Calculated properties

compound; symmetry; case; functional; result
SrS3; P-421m; -; r2SCAN; "S 3p orbital occupancy per atom 4.5; DOS-weighted average of E − E_VBM over occupied S 3p states -3.13 eV"
Bi2FeCrO6; R3; -; r²SCAN+U; "elastic tensor component C11 248 GPa; elastic tensor component C12 130 GPa; elastic tensor component C13 63.0 GPa; elastic tensor component C33 167 GPa; elastic tensor component C44 55.5 GPa; elastic tensor component C14 16.2 GPa"
Ag2HgCdF8; F222; -; r2SCAN; average electron effective mass 7.70 m_0
BaMn2AsP; I4mm; -; r2SCAN; "nearest-neighbour Mn–P distance 2.45 Å; nearest-neighbour Mn–As distance 2.54 Å; nearest-neighbour Ba–P distance 3.46 Å"
NbTe2; P63/mmc; -; r²SCAN+rVV10; "Nb 4d orbital occupancy per atom 4.3; centroid of the occupied Nb 4d PDOS (EF = 0) -2.33 eV; Te 5s orbital occupancy per atom 1.8; centroid of the occupied Te 5s PDOS (EF = 0) -11.10 eV; Te 5p orbital occupancy per atom 4.2; centroid of the occupied Te 5p PDOS (EF = 0) -2.72 eV"
RbMnScTe3; Cmcm; -; r²SCAN+rVV10; "nearest-neighbour Mn–Te distance 2.66 Å; nearest-neighbour Sc–Te distance 2.97 Å; nearest-neighbour Rb–Te distance 3.64 Å"
Ba2CuAu3Sn4; P-4m2; -; r2SCAN; "width of the energy range where the principal components of Re ε differ in sign 0.00 eV; mean imaginary part of the interband dielectric function from 800 to 2500 nm 23"
CaAgSn2Se4; P2/m; 119Sn Mössbauer spectrum; r²SCAN+rVV10; average Mössbauer isomer shift (IS) referenced to CaSnO3 or SnO2 3.45 mm/s
ScTa2Ru3; P4/mmm; -; r2SCAN; "Js 0.034 T; spin polarization at the Fermi level 34 %"
SrPd(PO4)2; C2/c; -; HSE06; theoretical E_gap 2.60 eV
Zr3NiPd3As4; Pm; -; r2SCAN; "Ni-site Vzz 1.21 ×10²¹ V/m²; electric field gradient asymmetry η at the nickel nucleus 0.01; magnitude of the Ni quadrupole coupling constant 4.75 MHz; highest zero-field quadrupole resonance frequency of the Ni nuclei 2.37 MHz"
Ti5VFe4; P4/mmm; -; r2SCAN; "nearest-neighbour Ti–Fe distance 2.55 Å; nearest-neighbour Ti–V distance 2.70 Å"
Gd2GeAt2; P-3m1; 155Gd Mössbauer effect; r²SCAN+rVV10; "δ(Gd) relative to the SmPd3 source 0.51 mm/s; Gd Mössbauer quadrupole coupling constant e²qQ 0.00 mm/s"
Mg3Mo2O8(OH)2; P21/c; -; r²SCAN + SOC; "magnitude of the valence-band spin splitting 0.00 meV; linear spin-splitting coefficient for holes 0.00 eV Å; spin splitting ΔCB 0.00 meV; spin-splitting coefficient α for conduction electrons 0.00 eV Å"
CsNa4Au3F12; Im-3; -; r2SCAN; "Cs 5p orbital occupancy per atom 5.9; centroid of the occupied Cs 5p PDOS (EF = 0) -7.02 eV; Au 5d orbital occupancy per atom 8.9; centroid of the occupied Au 5d PDOS (EF = 0) -3.62 eV; F 2p orbital occupancy per atom 5.6; centroid of the occupied F 2p PDOS (EF = 0) -4.46 eV"
Sc4Ir3; R-3m; -; r2SCAN; V/N 18.6 Å3/atom
CsPdP2O7; C2; -; HSE06; theoretical Eg (direct) 2.48 eV
Ba2Cu(AsO4)2; C2/m; -; r²SCAN+U; V/N 17.3 Å3/atom
C4H16N10O6S; P-1; -; r²SCAN+rVV10; enthalpy of formation -0.54 eV/atom
In2SnI8; C2/m; -; r²SCAN+rVV10; theoretical E_gap 1.63 eV
ZnN6O14; Fdd2; -; r²SCAN+rVV10; hole mass along the a-axis 40 m_0
ZrVW; Imma; -; r2SCAN; "shear elastic modulus 49.5 GPa; modulus of elasticity 136 GPa; Poisson's coefficient ν 0.37; density 10.3 g/cc; bulk modulus −V(∂P/∂V) 175 GPa; A^U 0.19"
TlWF6; P-1; -; r²SCAN+U; "average Tl Bader charge 0.95 e; average W Bader charge 3.19 e; average F Bader charge -0.69 e"
KAuNpS3; Cmcm; -; r²SCAN+rVV10 shifted to the HSE06 gap; "theoretical energy difference ΔE (absorption onset minus band gap) 0.05 eV; absorption threshold for vertical transitions at α = 10 μm⁻¹ 2.30 eV; α at 589 nm (direct transitions only) 2.0 per μm; theoretical maximum power conversion efficiency of a 0.5 μm thick solar cell from direct absorption 20.7 %"